Calculated properties

α-cristobalite SiO2(101) with 4.9 single silanols per nm², reaction O-WCl4* + ZnEt2 → O-WEtCl3* + ZnEtCl (ligand swap with a co-reactant; following O-H* + WCl5 → O-WCl4* + HCl; the grafted W is bonded to one O and one OH of the surface), 1.63 nm² cell; transition-state theory on HSE06-D3(BJ)//r2SCAN+rVV10 (remark: not checked against measurements); log10 of the rate constant in s⁻¹ from the adsorbed state at 100 °C: 11.4; log10 of the rate constant in s⁻¹ from the adsorbed state at 200 °C: 11.8; log10 of the rate constant in s⁻¹ from the adsorbed state at 300 °C: 12.0; log10 of the rate constant in s⁻¹ from the adsorbed state at 400 °C: 12.2
formation of IrO(CH$_2$CHCH$_2$)(CO)$_2$ and N$_2$ from Ir(CH$_2$CHCH$_2$)(CO)$_2$ and N$_2$O by gas-phase O-atom transfer; ωB97M-V//ωB97X-D3(BJ); Eckart tunneling coefficient of the highest-lying transition state at 100 °C: 1.4; Eckart tunneling coefficient of the highest-lying transition state at 200 °C: 1.2; Eckart tunneling coefficient of the highest-lying transition state at 300 °C: 1.2; Eckart tunneling coefficient of the highest-lying transition state at 400 °C: 1.1
wurtzite GaN (P63mc), Zn on Ga's site next to interstitial F, charge -1, spin 1/2, about Cs symmetry, nucleus: Ga with 4 N at 1.89 to 1.96 Å, 1.89 Å from the atom with the most spin; DD-PBE0 on HSE06 geometries; ⁶⁹Ga nuclear quadrupole coupling eQV_zz/h: 18.8 MHz; spin-up minus spin-down electron count in the atom's Voronoi cell: -0.002 electrons
single Pt adatom on free-standing pristine monolayer 1H-MoS$_2$ under 6% biaxial tensile strain, where it lands; r2SCAN+rVV10 (remark: this method missed its lab check); normal distance to the central plane of the 2D layer: 2.61 Å
amorphous indium-gallium oxide (1:1 In:Ga), O atom (bonded to 1 In and 2 Ga; 3.74 Å from the defect) at interstitial H (charge +1; as a hydroxyl; nearest metals Ga at 2.4 Å, Ga at 2.5 Å, In at 2.6 Å, In at 2.6 Å and In at 2.7 Å); r2SCAN (remark: not checked against measurements; a learned potential made the glass; without the cell's charged background, about 0.2 eV higher per unit of positive charge; with the core hole its sign may differ); initial-state oxygen 1s core-electron binding energy minus its mean value in the film without defects: 0.63 eV; O 1s binding energy shift without final-state effects, relative to the same atom in the absence of the defect: 0.55 eV
hexagonal wurtzite Al$_{0.86}$B$_{0.14}$N(0001) slab between the Ta-terminated (111) surfaces of two TaN electrodes shorted together, 8 cation planes thick, ordered alloy with zigzag chains of the rarer cation, rock-salt TaN strained to fit the film, single domain, planes counted from the interface that the polarization points away from; r2SCAN+rVV10 (remark: not checked against measurements; an interface reacted); average Bader charge of the cations in cation plane 7: 2.36 e; average Bader charge of the cations in cation plane 8: 1.80 e
Au (#225), interstitial helium atom at the 1/2⟨110⟩ edge dislocation, Burgers vector 1/2⟨110⟩, line along ⟨112⟩, glide plane (111), one defect per 10.0 Å of line; PBEsol; d$_{NN}$(He) at the dislocation core: 2.23 Å; net charge of He at the dislocation core from Löwdin population analysis: 0.03 e; distance from the dislocation core center to the most stable site: 4.3 Å; excess Voronoi cell volume at its preferred segregation site in the solute-free core: 3.4 %
rutile TiO$_2$ (#136), substitutional Co impurity at the Ti site (CoTi), charge -1, spin 2, about D2h symmetry; DD-PBE0 on HSE06 geometries (remark: the ground state is unsure); total net spin on cobalt atoms: 3.10 electrons; total net spin on oxygen atoms: 0.82 electrons; total net spin on titanium atoms: 0.08 electrons
aluminum nitride (AlN), Sc-B pair (ScAl–BAl), charge +1, spin 1/2, about Cs symmetry, nucleus: N with 1 B at 1.48 Å, 2 Al at 1.93 Å and 1 Sc at 2.12 Å, 3.25 Å from the atom with the most spin; HSE06; a$_{iso}$(¹⁴N): 1.47 MHz; ¹⁴N anisotropic hyperfine constant b (A∥ = a + 2b): 1.31 MHz; ¹⁴N nuclear quadrupole coupling constant: 1.05 MHz; electric field gradient asymmetry parameter: 0.20; spin-up minus spin-down electron count in the atom's Voronoi cell: 0.022 electrons; s-projected spin magnetization within the atom's PAW sphere: 0.001 electrons
fluorinated monoclinic HfO2(-111), with 18.3 F per nm², C atom (bonded to 3 H and C; C-C 1.51 Å; one of 3 alike) of intact adsorbed Si(OEt)4, coverage 0.76 per nm²; HSE06 ΔSCF on r2SCAN+rVV10 geometries (remark: not checked against measurements; the surface is metastable, as it has a lower form; a bond of the surface opens); ΔE$_B$(C 1s) versus C bonded to 3 H and C in Si(OEt)4 vapour: 1.55 eV
ordered Hf$_{0.5}$Zr$_{0.5}$O$_2$ (#7), Y-F pair (YHf–FO), polar orthorhombic phase, Hf and Zr in alternate (001) planes, charge -1, spin 1/2, on the O site with 1 Hf and 2 Zr at a mean 2.11 Å, about C1 symmetry, nucleus: O with 2 Zr at 2.03 to 2.22 Å, 1 Hf at 2.11 Å and 1 Y at 3.00 Å, 2.22 Å from the atom with the most spin; HSE06 (remark: this charge is never the stable one); ¹⁷O isotropic hyperfine coupling constant: -4.24 MHz; A$_{dip}$(¹⁷O) (A∥ = A$_{iso}$ + 2A_dip): -4.33 MHz; ¹⁷O C$_Q$: 1.52 MHz; electric field gradient asymmetry parameter: 0.54; spin-up minus spin-down electron count in the atom's Voronoi cell: 0.058 electrons; p-orbital spin population in the atom's PAW sphere: 0.014 electrons
α-Al$_2$O$_3$, La-Ge pair (LaAl–GeAl), in its lowest form at each charge; r2SCAN (remark: the supercell may bias an open shell's anisotropy; not checked against measurements); sensitivity of the defect formation energy to biaxial tensile strain in the (001) plane, charge state +2, electron chemical potential at the VBM: -455 meV/%; dE_f/dε for uniaxial stress ∥ [100] (ε > 0 in tension, q = +2, E$_F$ = E$_{VBM}$, min. over orientations): -168 meV/%; max. dE_f/dε over orientations (uniaxial stress ∥ [100], tensile ε > 0, q = +2, E$_F$ = E$_{VBM}$): -146 meV/%
amorphous indium-gallium oxide (2:1 In:Ga), O atom (bonded to 2 In and 1 Ga; to 3 In and 1 Ga without the defect; 3.43 Å from the defect) at interstitial H (charge +1; as a hydroxyl; nearest metals In at 2.3 Å, In at 2.5 Å, In at 2.8 Å, In at 2.8 Å and In at 2.8 Å); r2SCAN (remark: not checked against measurements; a learned potential made the glass; without the cell's charged background, about 0.2 eV higher per unit of positive charge; with the core hole its sign may differ); initial-state oxygen 1s core-electron binding energy minus its mean value in the film without defects: 0.18 eV; O 1s binding energy shift without final-state effects, relative to the same atom in the absence of the defect: -0.06 eV
H-Ge(110) surface with each top Ge atom singly terminated, etch step (*Ge)(*GeH)2Ge(OH) + HF(g) → (*GeH)2GeF(OH) + *GeH (HF breaking the Ge-Ge back bond), 1.36 nm² cell; r2SCAN+rVV10; vibrational zero-point correction to ΔE‡ with respect to the pre-reaction adsorption complex: -0.07 eV; ZPE(TS) − ZPE(separated reactants): 0.01 eV; ΔZPE_ads (before reaction): 0.08 eV; ZPE correction to the reaction energy (separated reactants → product): 0.00 eV
the reaction CCF3* → CCF2* + F* on Rh(100); harmonic transition-state theory on RPBE//rev-vdW-DF2; log10(k$_f$/s⁻¹) at 200 °C: 2.1; log10(k$_f$/s⁻¹) at 300 °C: 4.0; log10(k$_f$/s⁻¹) at 400 °C: 5.4; log10(k$_{rev}$/s⁻¹) at 300 °C, per site at unit coverages: 5.4
dissociation of adsorbed N$_2$H$_4$ into adsorbed NH$_2$NH and H on C$_2$H$_5$-precovered Ru(10$\bar{1}$5) (5.9 C$_2$H$_5$ per nm²), 1.35 nm² cell; harmonic transition-state theory on r2SCAN+rVV10//rev-vdW-DF2 (remark: the same calculation in rev-vdW-DF2 missed its lab check on clean surfaces' barriers; the layer has a lower arrangement that the search missed; the barrier may be too high, as the path starts above the reactants' lowest state; the search may have missed a lower arrangement of the layer; any barrier to entering the layer is left out); log10 of the reactive sticking coefficient at 300 °C, neglecting site blocking by the layer: -0.2
RuAl (Pm-3m), C-O pair (interstitial C and interstitial O), CsCl type structure, 108-site supercell, 3.07 Å apart, sharing no host neighbours, C beside 2 Al and 4 Ru, O beside 2 Al and 2 Ru; RPBE on rescaled r2SCAN geometries (remark: not checked against measurements); binding energy of the complex (positive if association is favoured): -0.249 eV
Si/Ti-terminated (131) surface of C54-structured TiSi$_2$ containing one Sn-on-Si point defect at a depth of 4.6 Å, axes a < b < c; r2SCAN+rVV10 on rescaled rev-vdW-DF2 geometries (remark: the same calculation in rev-vdW-DF2 missed its lab check on pure metals); ΔE$_{sub}$ for host + α-Sn(s) → Sn-substituted host + Si(s): 1.35 eV
bare TiN(100), Se atom (bonded to 2 H, and to Ti of the surface) of intact adsorbed H2Se, coverage 0.86 per nm²; PBEsol ΔSCF on r2SCAN+rVV10 geometries (remark: not checked against measurements); XPS chemical shift of Se 3d5/2 vs. Se bonded to 2 H in H$_2$Se(g) (adsorbate-free surface work function added): -2.74 eV
entrance complex for the Hf(CH$_3$O)$_3$(HCHO) + CH$_4$ abstraction channel of the gas-phase Hf(CH$_3$O)$_4$ + CH$_3$ reaction, doublet; ωB97X-D3(BJ); scissile C–H bond distance: 1.11 Å; Mayer bond index of the C-H bond that the reaction cleaves: 0.97; C-H bond distance (bond that forms during the reaction): 3.13 Å; C–H Mayer BO (bond made in the reaction): 0.00
the reaction MoO2(acac)2* → MoO2(acac)* + acac* on Mo(321) precovered with 5.4 CH3 per nm², 1.67 nm² cell, acac: acetylacetonate; rev-vdW-DF2 (remark: this method missed its lab check on clean surfaces' barriers; the barrier may be far too high, as the path may not begin at the reactant's lowest pose; the layer rearranges into a higher form than its reference, and a lower one may exist; the search may have missed a lower arrangement of the layer; DFT didn't follow the whole path); E$_{TS}$ − E(gas-phase reactant): -3.42 eV
aqueous half-reaction [Cu(C$_5$H$_{10}$NO$_2$S)(H$_2$O)$_3$]⁺ + e⁻ → [Cu(C$_5$H$_{10}$NO$_2$S)(H$_2$O)$_2$] + H$_2$O, ligand, in any protonation state: L-methioninate; ωB97M-V/C-PCM//B3LYP-D4 with no outer waters and a literature proton hydration energy (remark: the same calculation in ωB97M-V/SMD missed its lab check); standard-state reduction potential referenced to SHE: 0.40 V
Si0.5Ge0.5(100), with OH on each dimer's Si and H on its Ge, on alternate sides of the row, C atom (in C11H24N3Zr; bonded to H, 2 C and Zr; one of 5 alike) of reacted ZrCp(NMe2)3 (turned into C11H24N3Zr (with H from the slab, on O)), coverage 0.82 per nm²; r2SCAN ΔSCF on r2SCAN+rVV10 geometries (remark: not checked against measurements; one random arrangement of the alloy; other products may be lower); core-level C 1s binding-energy shift relative to C bonded to H, 2 C and Zr in gaseous ZrCp(NMe2)3: -0.53 eV; initial-state part of the C 1s shift (relative to C bonded to H, 2 C and Zr in gaseous ZrCp(NMe2)3): 0.55 eV; final-state (screening) part of the C 1s shift (relative to C bonded to H, 2 C and Zr in gaseous ZrCp(NMe2)3): -1.08 eV
rhodium silicide (RhSi) (#62), $\mathrm{S_{i}}$ diffusion, on the way S takes a site of Si and pushes that atom out; RPBE on rescaled r2SCAN geometries (remark: not checked against measurements); migration energy for three-dimensional diffusion excluding zero-point energy: 1.23 eV; ZPE-corrected 3D migration barrier (ZPE from r2SCAN): 1.19 eV